At the DFT-r2SCAN level, CdF6SrZn in P312, trigonal (-1% (0001) biaxial strain) shows an a of 5.506 Å, a lattice parameter c of 5.241 Å, a crystal density of 4.578 g/cm³, an average nearest-neighbour interatomic distance of 2.099 Å, a minimum first-shell distance around F of 2.034 Å and a longest F–neighbour distance in the first coordination sphere of 2.439 Å. At the DFT-PBEsol level, AgNi2Si in I4/mcm, tetragonal shows a 300 K lattice-scattering resistivity in the basal plane of 22.85 μΩ-cm, a phonon-induced electrical resistivity in the c direction at 300 K of 9.963 μΩ-cm, a dimensionless electron–phonon coupling λel-ph of 0.256 and an electron mean free path at 300 K of 7.888 nm. According to DFT-PBEsol, Ga3PAsSb in Cm (on the lattice of Al3PAsSb) has a theoretical direct band gap of 0.222 eV. At the OFR2 level, BaSnZn in C2/m, monoclinic (remark: doubtful: it includes the strain energy of another functional's geometry) shows a ΔHf of -0.53 eV per atom. According to DFT-r2SCAN, Mg2O3Sr in Immm, orthorhombic has a mean atomic volume of 12.2 Å3/atom. At the DFT-r2SCAN level, CoGeNiSi in Pmn21, orthorhombic (at the lattice parameters of IrNiGeSi) shows a bulk resistivity at room temperature of 35.8 μΩ-cm. At the DFT (LDA) level, In3Ir2Ti3 in P-62m, hexagonal shows a ΔHf of -0.58 eV per atom. At the HSE06+D3 level, HfI6Li2 in P-31m, trigonal shows a theoretical direct band gap of 3.156 eV. According to DFT-HSE06, Al4As2PSb in R3m, rhombohedral (under uniaxial strain of +3% in the [0001] direction, other dimensions fixed) has a theoretical band gap of 1.00 eV. At the SOGGA11 level, Li2RhO2F in P-3m1 shows a B0 of 116 GPa. According to MN12-L, As3Cd2CsMg2 in Pmmm, orthorhombic (at the lattice parameters of CsMg2Zn2As3) has a theoretical direct band gap of 0.635 eV. According to DFT-r2SCAN, In8Bi3P5 in I-4m2 has a ΔHf of -0.18 eV per atom. According to optB88-vdW, AlCdCuS3 in Cm, monoclinic (+1% (001) biaxial strain) has a mean atomic volume of 21.5 Å3/atom. At the PET-MAD-S 1.6 (machine-learned potential) level, Mo3Si2Ti in Fmm2, orthorhombic shows a ΔHf of -0.47 eV per atom. At the HSEsol level, Ga4NP3 in Pmm2, orthorhombic shows a theoretical direct band gap of 0.659 eV. At the DFT-HSE06 level, B4MgSc in Pmmm, orthorhombic (m/n superlattice, m = 1, n = 1) shows a theoretical band gap of 0.00 eV. At the DFT-r2SCAN level, GeC in P-6m2 (-3% biaxial strain in the (0001) plane, other dimensions held) shows a softest optical mode frequency at q = 0 (negative if unstable) of 101.7 cm⁻¹. At the DFT-r2SCAN level, MgLaIr2Ge2 in P-3m1 shows a mean atomic volume of 18.9 Å3/atom. According to r2SCAN+rVV10, InLiS2 in R-3m, rhombohedral has a ΔHf of -1.16 eV per atom. At the WC level, AlBGa2N4 in P-42m, tetragonal (shear strain of +2.25% between the [100] and [001] directions) shows a theoretical direct band gap of 2.918 eV. According to WC, MgCd3Rh4Ge2 in Cm (remark: doubtful: it includes the strain energy of another functional's geometry) has a ΔHf of -0.33 eV per atom. According to DFT-PBEsol, Ag3BaSi in I4mm, tetragonal has a B0 of 68 GPa. According to DFT-r2SCAN, Ga3La in Pmmn, orthorhombic has a dimensionless electron–phonon coupling λel-ph of 0.428 and an electron mean free path at 300 K of 8.421 nm. According to DFT-r2SCAN, Al5As2Sb3 in R-3m, rhombohedral (-3% (11-20) biaxial strain) has a near-Fermi-level density of states (DOS, window half-width ≈ 0.2 eV) of 0.379 states/eV per atom and a ⟨σ∥⟩ (tension positive) of -4.073 GPa.